DFT results

A Zn atom (bonded to 4 O at 1.87 to 2.10 Å) in low-density a-InGaZnO4 model with ρ = 4.75 g·cm⁻³ (undefected host, quenched structure no. 3) was studied in HSE06 on r²SCAN geometries (remark: such values missed their lab check; a learned potential made the glass), where its quadrupole coupling C_Q of ⁶⁷Zn equals -33.6 MHz.